DFT results

crystal & space group & case & functional & remark & DOS near EF (about ±0.4 eV) [states/eV per atom] \\
\hline
ordered Zr₀.₅Ti₀.₅IrCoZn & P4̄m2 & Ta dopant on a Ti site, 1 in 4 & HSE & doubtful: the average over energy may be far from the value at the Fermi level itself, and can even change the other way & 0.296 \\